{"formula": "monoclinic hafnium oxide", "sg": "P2₁/c, #14", "case": "pair made of a S-on-O substitution and a S-on-O substitution, lowest formation energy configuration for each q", "xc": "DD-r2SCAN", "remark": "the supercell may bias an open shell's anisotropy; not checked against measurements", "strain derivative of the defect formation energy, dE_f/dε, for biaxial tension in the (001) plane, q = -1, EF at the VBM [meV/%]": -548, "formation energy change per unit tensile strain under [100] uniaxial stress, q = -1, EF at the valence band maximum [meV/%]": -118}